DFT results

r²SCAN+U predicts that Ca2 Hf1 O6 W1 [P2_1/c, #14] has an average electron effective mass of 4.10 m0.

r²SCAN predicts that Al3 La2 Pt4 Sn1 [P-4m2, #115] has a reflectance (λ = 450 nm) of 46 %, a reflectance (λ = 550 nm) of 52 %, a reflectance (λ = 633 nm) of 58 % and a reflectance (λ = 650 nm) of 58 %.

r²SCAN predicts that Au1 Fe1 Ni2 [I4/mmm, #139] has an EFG tensor eigenvalue Vzz for Fe of -0.11 ×10²¹ V/m², an EFG asymmetry (Fe) of 0.00, an EFG tensor eigenvalue Vzz for Ni of -2.11 ×10²¹ V/m², an EFG asymmetry (Ni) of 0.00, a size of the Ni NMR quadrupolar coupling CQ of 8.27 MHz and a highest nuclear quadrupole resonance frequency of nickel of 4.13 MHz.

HSE06 predicts that Li4 Mn3 O16 P4 Sb1 [P1, #1] has a computed bandgap energy of 2.2 eV.

r²SCAN gives the Mössbauer signal from 197Au nuclei in Au1 Mg1 Ni4 [F-43m, #216] a gold quadrupole splitting Δ of 0.00 mm/s.

r²SCAN predicts that Bi1 F6 Ga1 [R-3, #148] has an electron occupation of the 6s subshell per bismuth atom of 1.9, an occupied Bi 6s band centre relative to the VBM of -6.82 eV, an electron occupation of the 6p subshell per bismuth atom of 0.9, an occupied Bi 6p band centre relative to the VBM of -3.84 eV, an electron occupation of the 4s subshell per gallium atom of 0.4 and an occupied Ga 4s band centre relative to the VBM of -5.92 eV.

r²SCAN gives MgRhPt2 [P4/mmm] an electronic DOS at the Fermi energy of 0.67 per eV per atom.

r²SCAN gives In3 Mg2 Pd2 [C2/m, #12] (remark: metallic, and in good metals electrons carry most of the heat) a ratio of bulk to shear moduli (K/G) of 2.52, a longitudinal acoustic velocity of 4.09 km/s, a shear wave velocity of 2.08 km/s, a mean acoustic wave velocity of 2.33 km/s, a Debye temperature of 255 K and a κL,min of 0.62 W m-1 K-1.

r²SCAN+rVV10 predicts that C15H15F3O [P2_1, #4] has a hull distance of 232 meV per atom, a cohesive energy of 4.86 eV/atom and a theoretical density of 1.43 g/cm3.

r²SCAN predicts that YbIrSn [P-62m] has an Yb 5d contribution to N(EF) in states per eV per Yb atom of 0.27, an Yb 4f contribution to N(EF) in states per eV per Yb atom of 1.48, an Ir 5d contribution to N(EF) in states per eV per Ir atom of 0.47, a Sn 5s contribution to N(EF) in states per eV per Sn atom of 0.031 and a Sn 5p contribution to N(EF) in states per eV per Sn atom of 0.44.

r²SCAN predicts that Al3 Rh4 Zn1 [Pmmm, #47] has a C_abs/V of a small sphere in water (400–700 nm) of 16 μm²/μm³ and a C_abs/V of a small sphere in water (700–1350 nm) of 6.2 μm²/μm³.

r²SCAN predicts that Co30 P19 Tm6 [P-6, #174] has an average net Bader charge per Tm atom of 1.66 e, an average net Bader charge per Co atom of 0.10 e and an average net Bader charge per P atom of -0.68 e.

r²SCAN gives MgCu5 [R32] a C_abs/V of a small sphere in water (400–700 nm) of 23 μm²/μm³ and a C_abs/V of a small sphere in water (700–1350 nm) of 2.2 μm²/μm³.

r²SCAN+rVV10 gives Ca7TeBr12 [R-3] an electron occupation of the 5s subshell per tellurium atom of 1.8, an occupied Te 5s band centre relative to the VBM of -9.06 eV, an electron occupation of the 5p subshell per tellurium atom of 5.4, an occupied Te 5p band centre relative to the VBM of -0.40 eV, an electron occupation of the 4p subshell per bromine atom of 5.7 and an occupied Br 4p band centre relative to the VBM of -1.76 eV.

r²SCAN predicts that Al3 Ir4 Zn1 [R-3m, #166] has an elastic modulus c11 of 432 GPa, an elastic modulus c12 of 160 GPa, an elastic modulus c13 of 154 GPa, an elastic modulus c33 of 434 GPa, an elastic modulus c44 of 131 GPa and an elastic modulus c14 of -8.6 GPa.

r²SCAN shifted to the HSE06 gap gives H1 Mg1 P1 [C2, #5] a n (λ = 589 nm, E nearly ⊥ ab) of 2.47, a b-axis refractive index at 589 nm of 2.51 and a n (λ = 589 nm, E at 9° to a) of 2.54.